trigonal ordered W0.5Mo0.5S1.25Te0.75 (P3m1, #156), Sc-for-W substitution (next to 6 S), 1/6 substitution | N12 (remark: doubtful) | net spin magnetisation per cell 0.013 Bohr magnetons | maximum site-projected spin moment 0.002 Bohr magnetons
tetragonal Cu3SrO4 (P4/mmm, #123), neutral Ar at an interstitial site, supercell of 32 atoms | HSE06 hybrid DFT | net spin magnetisation per cell 12 Bohr magnetons | maximum site-projected spin moment 0.749 Bohr magnetons
orthorhombic MnLi2Br4 (Cmmm, #65), Cl-for-Br substitution (5-fold site), 1/16 substitution | MS-PBEl | net spin magnetisation per cell 20 Bohr magnetons | maximum site-projected spin moment 4.528 Bohr magnetons
tilasite (MgCaAsO4F), Ge-for-As substitution, 1/4 substitution | r2SCAN meta-GGA | net spin magnetisation per cell 1 Bohr magnetons | maximum site-projected spin moment 0.434 Bohr magnetons
monoclinic LaBa2SbO6 (C2/m, #12), Ge-for-Sb substitution, 1/4 substitution | DFT (PBEsol) | net spin magnetisation per cell 1 Bohr magnetons | maximum site-projected spin moment 0.158 Bohr magnetons
tetragonal Al3AgAs2Se2 (P-4m2, #115), Sn-for-As substitution, 1/8 substitution | DFT (PBEsol) (remark: doubtful) | net spin magnetisation per cell 0.329 Bohr magnetons | maximum site-projected spin moment 0.060 Bohr magnetons
trigonal Ga2MnV3C2 (P3m1, #156), neutral vacancy on the Mn sublattice, supercell of 32 atoms | r2SCAN+rVV10 (remark: doubtful) | net spin magnetisation per cell 8.007 Bohr magnetons
TiS2I2, Cl-for-S substitution (site 1 of 2) in a sheet, 1/12 substitution | r2SCAN+D3(BJ) | net spin magnetisation per cell 1 Bohr magnetons | maximum site-projected spin moment 0.347 Bohr magnetons
orthorhombic sodium lanthanum titanate (Pmn2_1, #31), neutral Li at an interstitial site, supercell of 40 atoms | r2SCAN meta-GGA (remark: doubtful) | net spin magnetisation per cell 0.403 Bohr magnetons | maximum site-projected spin moment 0.054 Bohr magnetons
wurtzite-stannite HgCu2SiS4, Mo-for-Si substitution, 1/4 substitution | EV93 | net spin magnetisation per cell 2.003 Bohr magnetons | maximum site-projected spin moment 1.402 Bohr magnetons
orthorhombic Rb4HCl3 (Cmmm, #65), S-for-Cl substitution (site 1 of 2), 1/12 substitution | r2SCAN meta-GGA | net spin magnetisation per cell 0.999 Bohr magnetons | maximum site-projected spin moment 0.485 Bohr magnetons
tetragonal Al3CuP2Se2 (P-4m2, #115), S-for-P substitution, 1/8 substitution | WC (remark: doubtful) | net spin magnetisation per cell 0.323 Bohr magnetons | maximum site-projected spin moment 0.029 Bohr magnetons
BaLa2FeS5 (I4/mcm), neutral Fe vacancy, 36-atom cell | r2SCAN+rVV10 | net spin magnetisation per cell 14 Bohr magnetons | maximum site-projected spin moment 3.581 Bohr magnetons
HP-clinoenstatite magnesium metasilicate, Cr-for-Si substitution, 1/8 substitution | DFT (PBEsol) | net spin magnetisation per cell 2 Bohr magnetons
Hf2SnS4Se2 (P-3m1), P substituting for Se, 1 in 8 | r2SCAN+D3(BJ)-ATM (remark: doubtful: the moment doesn't fit the electron count, so bands are partly filled on this k-mesh) | net spin magnetisation per cell 0.778 Bohr magnetons | maximum site-projected spin moment 0.212 Bohr magnetons
rhombohedral Al4In3AsSb6 (R3m, #160), neutral vacancy on the In sublattice (next to 1 As and 3 Sb), supercell of 42 atoms | DFT (PBEsol) (remark: doubtful: it relaxed to a cell whose proportions differ from the given one's by over 8%) | net spin magnetisation per cell 0.548 Bohr magnetons | maximum site-projected spin moment 0.084 Bohr magnetons
cubic InRuBa2O6 (Fm-3m, #225), Cl-for-O substitution, 1/18 substitution | r2SCAN+D3(BJ) (remark: not the ground state) | net spin magnetisation per cell 8 Bohr magnetons | maximum site-projected spin moment 1.732 Bohr magnetons
monoclinic RbH3O2 (Cc, #9), P-for-O substitution (3-fold site), 1/12 substitution | DFT-LDA | net spin magnetisation per cell 1 Bohr magnetons | maximum site-projected spin moment 0.083 Bohr magnetons
cubic AgLaFr2Br6 (Fm-3m, #225), S-for-Br substitution, 1/18 substitution | DFT (PBEsol) (remark: doubtful: the cell isn't fully relaxed) | net spin magnetisation per cell 0.805 Bohr magnetons | maximum site-projected spin moment 0.206 Bohr magnetons
Cs2CaCd2O4 (C2/m), As substituting for O (6-fold site), 1 in 12 | DFT (PBEsol) | net spin magnetisation per cell 1 Bohr magnetons | maximum site-projected spin moment 0.398 Bohr magnetons
delafossite copper aluminum dioxide (R-3m, #166), Ta-for-Cu substitution, Ta doping level: 6.25% | DFT (PBEsol) | net spin magnetisation per cell 2 Bohr magnetons | maximum site-projected spin moment 0.514 Bohr magnetons
Ga3AlP3As (Pmm2), neutral Ga-on-As antisite (next to 4 Al), 32-atom cell | SOGGA (remark: doubtful: the moment doesn't fit the electron count, so bands are partly filled on this k-mesh) | net spin magnetisation per cell 1 Bohr magnetons | maximum site-projected spin moment 0.176 Bohr magnetons
stannite HgCu2GeS4, Pd-for-Hg substitution, 1/4 substitution | DFT (PBEsol) (remark: doubtful: the moment doesn't fit the electron count, so bands are partly filled on this k-mesh) | net spin magnetisation per cell 0.594 Bohr magnetons | maximum site-projected spin moment 0.163 Bohr magnetons
Ga3Al4N7 (R-3m), Zn substituting for Al (site 2 of 2), 25% Zn | r2SCAN+D3(BJ)-ATM (remark: doubtful: the moment doesn't fit the electron count, so bands are partly filled on this k-mesh) | net spin magnetisation per cell 0.840 Bohr magnetons | maximum site-projected spin moment 0.359 Bohr magnetons